formula	space group	theory	bulk modulus [GPa]
Mg₃BN₃	P4/mmm, tetragonal	DFT (PBEsol)	121
La₂CoAg	R-3m, rhombohedral	PET-OMat-S (machine-learned potential)	41
HfSnSeTe₃	Pm, monoclinic	rVV10	26
Pt2CuAl	Cmmm	HSE06 hybrid DFT	207